ZrPtSSe3 [P3m1, No. 156], biaxially strained by +1.5% in the (0001) plane by rVV10 (remark: without LO-TO splitting) -> top optical phonon 282 cm-1
KRbLaYS4 [P2/m, No. 10] by DFT (r2SCAN) (remark: doubtful) -> mean electron mass 0.63 m_e
Cd5HgTe6 [P31m, No. 157] by optB86b-vdW (remark: doubtful: it includes the strain energy of another functional's geometry) -> energy of formation -0.3 eV/atom
SrCaN4 [C2, No. 5], +1% uniaxial strain parallel to [010] by hybrid DFT (HSE06) (remark: without LO-TO splitting) -> top optical phonon 1664 cm-1
CaS3 [Aea2] by PBEsol+D3 -> hole mass (harmonic mean over directions) 0.586 m_e
Ba2ZrS2Te2 [I4/mmm, No. 139] by PET-OMat-S (machine-learned potential) -> volume 32 Å³/atom
LaInN [P4/nmm, No. 129] by hybrid DFT (HSE06) -> energy of formation -0.6 eV/atom
GaAl5Sb6 [C222, No. 21] by rev-vdW-DF2 -> calculated smallest direct gap 0.865 eV
Zr2TiV3O2 [Imm2] by hybrid DFT (HSE06) -> volume 13 Å³/atom
TiVAl2 [I4/mmm, No. 139] by HISS -> density of states within about 0.2 eV of the Fermi level 0.343 states/eV per atom, mean Fermi velocity 5.505 10⁵ m/s
Cu4AgIn [Cmmm, No. 65] by DFT (r2SCAN) (remark: without LO-TO splitting) -> top optical phonon 217 cm-1
Mg3AlB8 [P6/mmm, No. 191] by hybrid DFT (HSE06) -> density of states within about 0.4 eV of the Fermi level 0.153 states/eV per atom